Calculated properties

r2SCAN predicts that orthorhombic Hf2PdZnGe2 (Pmc21) has a unit-cell parameter a of 3.917 Å, a unit cell dimension b of 7.760 Å and a lattice parameter c of 6.607 Å. HSE06 predicts that monoclinic LiAuS2 (C2/m) (remark: doubtful: two programs disagree under PBEsol) has a unit-cell parameter a of 7.638 Å and a smallest interatomic separation of 2.352 Å. r2SCAN predicts that a tellurium substitutional on sulfur (site 4 of 7) in trigonal Mg2Zn6S7Se (P3m1) (on 1 of 21 sublattice sites) has a unit-cell parameter a of 3.903 Å, a lattice parameter c of 25.54 Å, an average distance from the dopant site to its 4 nearest neighbors of 2.582 Å and a change in average atomic volume of 1.670 %. r2SCAN+rVV10 predicts that TaW3Se5Te3 (P3m1) has a unit-cell parameter a of 3.424 Å and a lattice parameter c of 26.95 Å. HSE06 predicts that trigonal KGeO6I (P312) has a unit-cell parameter a of 5.020 Å, a lattice parameter c of 6.097 Å, a ρ of 4.176 g/cm^3, a mean NN distance of 1.979 Å and a smallest interatomic separation of 1.879 Å. PBEsol predicts that a manganese substitutional on iron (next to 4 Fe and 4 Ni) in tetragonal Fe6Co2PtNi (P4mm) (4.17% Mn-doped) has a unit-cell parameter a of 2.743 Å, a lattice parameter c of 15.34 Å, an average distance from the dopant site to its 8 nearest neighbors of 2.433 Å and a change in average atomic volume of 0.092 %. HSE06+D3 gives triclinic Hg3As2Cl2 (P-1) (remark: doubtful: two programs disagree under rev-vdW-DF2) a unit-cell parameter a of 4.444 Å. r2SCAN+D3(BJ) predicts that I substituting for S (site 1 of 3) in TiS3 (P21/m) (8.33% I) has a unit-cell parameter a of 5.015 Å, a unit cell dimension b of 3.409 Å, a lattice parameter c of 9.110 Å, a ⟨dNN⟩ at the dopant site of 2.612 Å and a change in average atomic volume of 5.038 %. r2SCAN gives monoclinic MgZnSSe (Pm) a unit-cell parameter a of 6.945 Å, a unit cell dimension b of 4.001 Å, a lattice parameter c of 13.07 Å and a β (conventional cell) of 90.31 °. r2SCAN gives a mercury substitutional on indium in rhombohedral AgInSe2 (R-3m) (on 1 of 7 sublattice sites) a unit-cell parameter a of 3.971 Å, an average distance from the dopant site to its 6 nearest neighbors of 2.865 Å and a change in average atomic volume of -0.279 %. r2SCAN gives Hf substituting for Zr (9-fold site) in Zr2Ni2Si3 (P21/m) (1 in 8) a unit-cell parameter a of 3.859 Å, a unit cell dimension b of 6.404 Å, a lattice parameter c of 8.499 Å, an average distance from the dopant site to its 9 nearest neighbors of 2.874 Å and a change in average atomic volume of -0.281 %. r2SCAN gives trigonal Mg3Cd3Se2Te4 (P3m1) a unit-cell parameter a of 4.492 Å and a lattice parameter c of 21.96 Å. r2SCAN predicts that a tungsten substitutional on hafnium in tetragonal Mg2HfIn (P4/mmm) (on 1 of 8 sublattice sites) has a unit-cell parameter a of 4.304 Å, a lattice parameter c of 4.462 Å, an average distance from the dopant site to its 12 nearest neighbors of 3.015 Å and a change in average atomic volume of -1.763 %. r2SCAN gives a germanium substitutional on silicon in orthorhombic Mn2CoSi (Pmmm) (on 1 of 8 sublattice sites) (remark: doubtful) a unit-cell parameter a of 2.904 Å, a unit cell dimension b of 3.917 Å, a lattice parameter c of 3.997 Å, an average distance from the dopant site to its 8 nearest neighbors of 2.479 Å and a change in average atomic volume of 1.299 %. r2SCAN predicts that trigonal GaAl2As3 (P3m1) has a unit-cell parameter a of 4.013 Å, a lattice parameter c of 9.825 Å, a ρ of 4.223 g/cm^3, a mean NN distance of 2.455 Å and a smallest interatomic separation of 2.454 Å. Experimentally, TaRh3 (Pm-3m) has a = 3.86 Å (L1_2). r2SCAN predicts that L12 TaRh3 (Pm-3m) has a unit-cell parameter a of 3.870 Å. r2SCAN predicts that an antimony substitutional on arsenic in trigonal Sc3AsS2 (P-3m1) (on 1 of 4 sublattice sites) has a unit-cell parameter a of 3.776 Å, a lattice parameter c of 9.230 Å, an average distance from the dopant site to its 6 nearest neighbors of 2.804 Å and a change in average atomic volume of 1.996 %. r2SCAN predicts that an antimony substitutional on arsenic in tetragonal Ca2ZnNAs (P4/mmm) (on 1 of 6 sublattice sites) has a unit-cell parameter a of 4.889 Å, a lattice parameter c of 3.919 Å, an average distance from the dopant site to its 12 nearest neighbors of 3.280 Å and a change in average atomic volume of 1.403 %. PBEsol gives hexagonal CeIrAlH2 (P63/mmc) a unit-cell parameter a of 4.362 Å and a lattice parameter c of 7.940 Å. r2SCAN predicts that a titanium substitutional on scandium (site 2 of 3) in trigonal Sc3HfC2Sb2 (P3m1) (on 1 of 12 sublattice sites) has a unit-cell parameter a of 3.404 Å, a lattice parameter c of 14.02 Å, an average distance from the dopant site to its 3 nearest neighbors of 2.162 Å and a change in average atomic volume of -1.263 %. r2SCAN gives hexagonal MgYAu2 (P63/mmc) a unit-cell parameter a of 4.636 Å, a lattice parameter c of 9.049 Å, a ρ of 10.00 g/cm^3, a mean NN distance of 2.848 Å and a smallest interatomic separation of 2.786 Å. r2SCAN predicts that a tantalum substitutional on niobium in tetragonal NbRu3Si2 (P4/mmm) (on 1 of 4 sublattice sites) has a unit-cell parameter a of 2.914 Å, a lattice parameter c of 9.497 Å, an average distance from the dopant site to its 14 nearest neighbors of 2.890 Å and a change in average atomic volume of -0.025 %. r2SCAN gives monoclinic Y3Ir2Pd (C2/m) a unit-cell parameter a of 4.919 Å, a unit cell dimension b of 14.75 Å and a lattice parameter c of 3.367 Å. r2SCAN gives tetragonal La2Rh4AlGe3 (P-4m2) a unit-cell parameter a of 4.238 Å and a lattice parameter c of 10.34 Å.